ScIrCo2 [P4/mmm, No. 123], in the ScIrRh2 lattice by HSEsol -> magnetic moment 0.9 μB per atom
Fe8Co3Pt2Ni3 [Amm2, No. 38] by DFT (PBEsol) -> magnetic moment 1.8 μB per atom